Computed values

V2Hf2O7 (C2/m) by MS0 -> me* 1.32 m₀
Nb7Mo (I4/mmm) by DFT (LDA) -> cell volume per atom 17 Å^3/atom
CdTe (Pnma) by optB88-vdW -> VRH shear modulus G 9.35 GPa, Hill-averaged Young's modulus 24.26 GPa, polycrystalline Poisson's ratio ν (Hill average) 0.297, longitudinal acoustic velocity (polycrystalline average) 2.358 km s⁻¹, transverse sound velocity vt of the polycrystalline aggregate 1.266 km s⁻¹; vs experimental value: CdTe (F-43m): shear modulus 14.2 GPa, Young's modulus 36.5 GPa, longitudinal speed of sound 3.08 km/s; CdTe (zincblende, F-43m): Poisson's ratio 0.41, transverse speed of sound 1.7 km/s (300 K)
Ni2AgCu3 (P4/mmm) by AM05 -> computed band gap 0.0 eV